r2SCAN run on half-Heusler ScNiSb, neutral missing Ni atom, 24 atoms per supercell, pure elements as reference finished: formation enthalpy = 1.06 eV
PBE run on NaH₆Al₃Se₂O₁₄ (R-3m), neutral native Se interstitial, 26 atoms per supercell, pure elements as reference (remark: doubtful: it includes the strain energy of another functional's geometry) finished: formation enthalpy = 3.61 eV